{"compound": "2H-SnS2", "space_group": "P-3m1", "method": "r²SCAN+rVV10", "calculated band gap of a free layer [eV]": 1.95}
{"compound": "niobium molybdenum boride (NbMoB)", "space_group": "Cmcm, No. 63", "method": "RPBE", "adsorption energy of O by RPBE [eV]": -1.73}
{"compound": "ordered Sn0.75Ge0.25O2", "space_group": "Immm, No. 71", "system": "start: r²SCAN", "method": "G₀W₀@r²SCAN", "least direct gap by G0W0 from r2SCAN [eV]": 3.37, "excess of the least direct gap over the band gap by G0W0 from r2SCAN [eV]": 0.00}
{"compound": "ordered Mg0.25Cd0.5Zn0.25Se", "space_group": "I-4, No. 82", "system": "Ag dopant on a Mg site", "method": "r²SCAN+rVV10, against HSE06's band edges", "defect's acceptor level, above the valence-band top [eV]": 0.95, "defect's deepest level, from the nearer band edge [eV]": 0.95}
{"compound": "palladium telluride (Pd2Te)", "space_group": "Pnma, No. 62", "method": "DFT-r2SCAN", "formation energy [eV per atom]": -0.28}
{"compound": "Ni-Zn compound Ni3Zn", "space_group": "Pm-3m, No. 221", "method": "r²SCAN+rVV10", "net magnetic moment [μB per atom]": 0.36}
{"compound": "yttrium nickel telluride (Y12Ni6Te)", "space_group": "Im-3, No. 204", "method": "DFT-r2SCAN", "calculated band gap [eV]": 0.00}
{"compound": "hafnium tungsten oxide (Hf15WO32)", "space_group": "P1, No. 1", "system": "(1-11) facet", "method": "DFT-r2SCAN", "surface energy [J/m²]": 1.71}
{"compound": "indium iridium oxide (InIr2O6)", "space_group": "P2_1/m, No. 11", "method": "DFT-r2SCAN", "share of the equilibrium shape on {0001} [%]": 2.4}
{"compound": "Hg3Se2Te", "space_group": "Cc, No. 9", "method": "DFT-HSE06", "calculated band gap [eV]": 0.00}
{"compound": "tantalum vanadium oxide (TaVO4)", "space_group": "I4_1md, No. 109", "system": "neutral Ta vacancy, Ta-rich", "method": "DFT-r2SCAN", "formation energy [eV]": 6.88}
{"compound": "Sc7WB24O48", "space_group": "P1", "method": "DFT-r2SCAN", "remark": "the magnetic order is undecided", "largest atomic moment [μB]": 1.45, "magnetisation [T]": 0.04, "lead of parallel spins over the best other order [meV per magnetic atom]": 0.0}
{"compound": "cadmium zinc telluride (Cd2ZnTe3)", "space_group": "Cc, No. 9", "system": "Sb dopant on a Te site", "method": "r²SCAN+rVV10, against HSE06's band edges", "defect's acceptor level, above the valence-band top [eV]": 0.47, "defect's deepest level, from the nearer band edge [eV]": 0.47}
{"compound": "ordered Mg0.75Zn0.25S", "space_group": "P-43m, No. 215", "method": "DFT-r2SCAN", "shear modulus [GPa]": 24, "Young's modulus [GPa]": 63}
{"compound": "Pd-Cu compound Pd3Cu2", "space_group": "P4/mmm, No. 123", "system": "(105) facet", "method": "the study of adsorption in HSE06+D4 (starting from r²SCAN's structures)", "adsorption energy of H by HSE06+D4 [eV]": -0.77, "adsorption energy of CO by HSE06+D4 [eV]": -2.22, "adsorption energy of H less that of CO by HSE06+D4 [eV]": 1.45}
{"compound": "SeSiY2", "space_group": "R-3m, No. 166", "method": "r²SCAN+rVV10", "shear modulus [GPa]": 46, "Young's modulus [GPa]": 114}
{"compound": "Co9Ge4B2", "space_group": "I-42m", "method": "DFT-r2SCAN", "largest atomic moment [μB]": 0.94, "magnetisation [T]": 0.50, "size of the spin polarisation at Fermi level [%]": 14, "lead of parallel spins over the best other order [meV per magnetic atom]": 20}
{"compound": "rubidium scandium vanadium oxide (Rb3ScV2O8)", "space_group": "P-3m1, No. 164", "system": "(0001) facet", "method": "DFT-r2SCAN", "ionization potential [eV]": 5.80}
{"compound": "HfZr3C2", "space_group": "P-3m1", "system": "no spin", "method": "DFT-r2SCAN", "density [g/cm³]": 7.66, "cohesive energy [eV/atom]": 7.15}
{"compound": "CuMg2GaS4", "space_group": "I-42m", "system": "(102) surface", "method": "r²SCAN+rVV10", "surface energy [J/m²]": 0.76}
{"compound": "Ge5O24SiZn12", "space_group": "P1, No. 1", "method": "r²SCANh", "calculated least direct gap [eV]": 3.83, "calculated band gap with spin-orbit coupling [eV]": 3.83, "density [g/cm³]": 4.73, "energy above competing phases [meV/atom]": 5}
{"compound": "Pd-Ag compound Pd3Ag4", "space_group": "Immm, No. 71", "method": "DFT-r2SCAN", "density [g/cm³]": 11.01, "energy above competing phases [meV/atom]": 5, "cohesive energy [eV/atom]": 3.46, "states at Fermi level [per eV per atom]": 0.36}
{"compound": "Sr-Mg-In compound SrMg2In2", "space_group": "I4/mmm, No. 139", "method": "r²SCAN+rVV10", "density [g/cm³]": 4.38, "energy above competing phases [meV/atom]": -1, "cohesive energy [eV/atom]": 2.55, "states at Fermi level [per eV per atom]": 0.53}
{"compound": "orthorhombic O5TiY2", "method": "DFT-HSE06", "formation energy [eV per atom]": -3.60}